β-Si3N4(0001) with 6.0 Cl and 6.0 NH per nm², etch step (*N)2(*NH)SiCl + H2O(g) → (*N)2SiCl(OH)···*NH2 (H2O adding across the Si-N back bond (to *NH)), 1.50 nm² cell by HSE06-D3(BJ)//r²SCAN+rVV10 (remark: not checked against measurements; other bonds change too; the product isn't quite the equation's) → reaction energy (from the separated reactants to the product) 0.08 eV
the reaction CCHN* → CHC* + N* on Co/Si-terminated CoSi2(110) by RPBE//rev-vdW-DF2 (remark: not checked against measurements) → reaction energy (each species adsorbed separately) 0.68 eV
a-SiO2 surface with an areal OH density of 4.1 × 10¹⁴ cm⁻², reaction O-H* + O-SnMe(NMe2)2* → (O)2SnMe(NMe2)* + HNMe2 (later ligand exchange; following O-H* + SnMe(NMe2)3 → O-SnMe(NMe2)2* + HNMe2; the grafted Sn is bonded to one O of the surface), 1.45 nm² surface cell by RPBE//r²SCAN+rVV10 (remark: not checked against measurements; one patch of a glass that a learned potential made) → reaction energy (to the separated products) -0.12 eV, reaction energy (to the separated products, at the best site found) -0.21 eV, reaction energy (to the adsorbed products, before desorption) -0.36 eV, desorption energy of the gaseous product 0.23 eV
the reaction SiHCH3* → SiCH3* + H* on Mo/Si-terminated tetragonal MoSi2(110) by RPBE//rev-vdW-DF2 (remark: not checked against measurements) → reaction energy (each species adsorbed separately) 0.14 eV
Hf(NH3)I* → HfI* + NH3* on Hf/N-terminated HfN(100) by RPBE//rev-vdW-DF2 (remark: this method puts whole depositions too far uphill) → reaction energy (each species adsorbed separately) 0.27 eV
reaction Ru(acac)(CO)* → Ru(CO)* + acac* on Al/Ru-terminated RuAl(110), acac: acetylacetonate by RPBE//rev-vdW-DF2 (remark: this method puts whole depositions too far uphill) → reaction energy (each species adsorbed separately) 0.40 eV
elementary step COH* → CO* + H* on the Al/Cu-terminated η2-CuAl(001) surface, with cell axes ordered b < c < a by RPBE//rev-vdW-DF2 (remark: not checked against measurements) → reaction energy (each species adsorbed separately) -1.13 eV
Si(111) capped by a monolayer of F, one on each topmost Si, etch step (*Si)2SiF2 + Cl(g) → (*Si)SiClF2 + *Si• (Cl• breaking the Si-Si back bond; once the site has reacted with 1 F2), surface unit cell of 1.15 nm² by HSE06-D3(BJ)//r²SCAN+rVV10 with a CCSD(T) cluster correction (remark: not checked against measurements; an adsorbed atom starts beneath the surface; its electronic state is in doubt; without the halogen atom's spin-orbit coupling) → reaction energy (from the separated reactants to the product) -2.15 eV
the reaction Ni(Me-amd)2* → Ni(Me-amd)* + Me-amd* on Al/Ni-terminated NiAl(110) precovered with 4.9 CN per nm², 1.64 nm² cell, Me-amd: N,N'-dimethylacetamidinate by rev-vdW-DF2 (remark: this method puts whole depositions too far uphill) → reaction energy (each species adsorbed separately) -1.03 eV
the reaction H2* → 2 H* on Ir(111) precovered with 5.8 I per nm², 1.03 nm² cell by r²SCAN+rVV10//rev-vdW-DF2 (remark: not checked against measurements; an adsorbed state may be short-lived; only a state on top of the layer, and a chemisorbed one may have been missed) → reaction energy (each species adsorbed separately) -1.09 eV
otherwise uncovered (10-10) surface of InN, reaction C2H5* → H* + C2H4(g) (β-hydride elimination; the group's β H atom goes to a surface N atom that is three or more bonds from its site) at two bonded surface atoms (In-C2H5 and N-H), surface cell area 1.61 nm² by r²SCAN+rVV10 (remark: not checked against measurements) → reaction energy (to the separated products) 0.61 eV, reaction energy (to the adsorbed products, before desorption) 0.09 eV, desorption energy of the gaseous product 0.53 eV
surface reaction CHCHCH(ads) + O(ads) → CHCHC(ads) + OH(ads) on Rh(100) by RPBE//rev-vdW-DF2 (remark: not checked against measurements) → reaction energy (each species adsorbed separately) 0.15 eV
SnF4(001), ligand transfer F* + Ga(CH3)3 → CH3* + GaF(CH3)2, which hands CH3 to a top Sn atom (originally bonded to 6 F), 1.65 nm² cell by rev-vdW-DF2//r²SCAN+rVV10 (remark: not checked against measurements) → reaction energy (from the separated reactants to the separated products) -1.33 eV, reaction energy (from the separated reactants to the adsorbed products, before desorption) -2.28 eV, desorption energy of the gaseous product 0.94 eV
Al(acac)(CH3)2* = Al(CH3)2* + acac* over Ni(111), acac: acetylacetonate by RPBE//rev-vdW-DF2 (remark: this method puts whole depositions too far uphill; a pose with a barely broken bond is lower) → reaction energy (each species adsorbed separately) 0.62 eV
hydrogen loss from adsorbed CH3CHCHC (CH3CHCHC* → CH2CHCHC* + H*) on the Si/Ti-terminated C54-TiSi2(131) slab with bulk axes a < b < c by rev-vdW-DF2 (remark: not checked against measurements) → reaction energy (each species adsorbed separately) 0.18 eV
the reaction SiCl3N(CH3)2* → SiCl2N(CH3)2* + Cl* on Ni/Si-terminated NiSi(010) (axes b < a < c) by RPBE//rev-vdW-DF2 (remark: not checked against measurements) → reaction energy (each species adsorbed separately) -1.00 eV